Simulation summary

r²SCAN run on MgZnO2(Pmc21):Ge_Zn 12.5%, 2.6×10²¹ cm⁻³, ordered alloy, periodic array of neutral dopants, at the undoped r2SCAN lattice, site symmetry m, no spin-orbit coupling (remark: not checked against measurements; the host is distorted throughout the cell; another form is close in energy, and other methods may prefer it; the conduction band edge is ill-defined) finished: conduction band edge shift ΔEc on doping (lowest split level) = -1.641 eV, unfolded spectral weight of the lowest component of the split conduction band minimum = 39 %, doping-induced shift of the second-lowest level of the split conduction band edge = 0.912 eV, spectral weight of the second-lowest CBM-derived level = 53 %